r²SCAN run on Al3Zn3Ag2 (#12) finished: distance between nearest zinc atoms = 2.59 Å, minimum Ag–Al interatomic distance = 2.67 Å, distance between nearest aluminum atoms = 2.70 Å
r²SCAN run on FeMnSi (#189) finished: unscreened Drude plasma frequency ħω_p = 3.29 eV, minimum unscreened ħω_p over polarizations = 2.89 eV, lowest plasmon energy = 20.82 eV, solar absorptivity of the opaque material = 45 %, visible light transmission (VLT) through a 10 nm film = 19 %, hyperbolic window width = 0.00 eV
r²SCAN run on AlMn4V3 (#47) finished: resistivity × MFP, worst axis = 18.3 ×10⁻¹⁶ Ω m², spin polarization of the current = 91 %
r2SCAN shifted to the HSE06 gap run on SnPbMg2Rb4 (#38) finished: calculated optical absorption onset relative to E_g = 0.49 eV, direct-transition absorption onset at α = 10 × 10⁴ cm⁻¹ = 1.41 eV, 589 nm absorption coefficient due to k-conserving transitions = 71 per μm, ideal solar conversion efficiency of a 0.5 micron thick PV cell without phonon-assisted absorption = 2.3 %
r²SCAN run on Ag2Cu3Sr (#191) finished: strontium 4d density of states at the Fermi energy per eV per strontium atom = 0.59, copper 3d density of states at the Fermi energy per eV per copper atom = 0.12, silver 4d density of states at the Fermi energy per eV per silver atom = 0.045
r²SCAN run on Ru5TaHf4 (#123) finished: ε_2^inter(0.5 eV) = 54, ε_2^inter(0.75 eV) = 41, ε_2^inter(1 eV) = 27, ε_2^inter(1.25 eV) = 21, ε_2^inter(1.5 eV) = 19, ε_2^inter(2 eV) = 22
HSE06 run on MgHgP2O7 (P-1) finished: calculated smallest direct gap = 4.24 eV, calculated SOC-corrected band gap = 3.87 eV, calculated minimum direct band gap with spin-orbit coupling = 4.19 eV
r2SCAN+rVV10 run on La3SbAsO (#11) finished: total spin magnetic moment with spin-orbit coupling = 0.14 μB per formula unit
r2SCAN+rVV10 run on SrSnOTe (Pnma) finished: effective mass of holes in the b direction = 0.28 m₀, hole effective mass along [100] = 1.3 m₀, hole effective mass along the c axis = 1.4 m₀
r²SCAN run on NaBiPd2F8 (I422) finished: formation energy relative to the convex hull = 16 meV/atom, crystal binding energy relative to isolated atoms = 3.62 eV/atom, crystal density = 6.00 g/cm^3, SOC-corrected formation energy = -2.023 eV/atom
r²SCAN run on InAuAg2Ca4 (#166) finished: avg. Bader vol. (Ca) = 14.8 Å^3, avg. Bader vol. (Ag) = 33.4 Å^3, avg. Bader vol. (Au) = 37.6 Å^3, avg. Bader vol. (In) = 39.0 Å^3
r2SCAN+rVV10 run on CuGeSe3 (#12) finished: G-modulus = 19.2 GPa, tensile modulus = 48.6 GPa, Poisson's coefficient ν = 0.27, crystal density = 5.40 g/cm^3, incompressibility K = 30.6 GPa, universal anisotropy index (5G_V/G_R + K_V/K_R − 6) = 1.8
r²SCAN run on HfZr3P4 (Pm-3m) finished: ⟨q_Bader⟩(Hf) = 1.82 e, ⟨q_Bader⟩(Zr) = 1.74 e, ⟨q_Bader⟩(P) = -1.76 e
r2SCAN+rVV10 run on Bi2Se3 (#167) finished: avg. Bader vol. (Bi) = 24.5 Å^3, avg. Bader vol. (Se) = 35.1 Å^3
HSE06 run on NiIBr (#186) finished: calculated smallest direct gap = 2.67 eV, calculated SOC-corrected band gap = 1.99 eV
r²SCAN run on InNb5 (#65) finished: G-modulus = 57.6 GPa, tensile modulus = 155 GPa, Poisson's coefficient ν = 0.34, crystal density = 8.67 g/cm^3, incompressibility K = 162 GPa, universal anisotropy index (5G_V/G_R + K_V/K_R − 6) = 0.15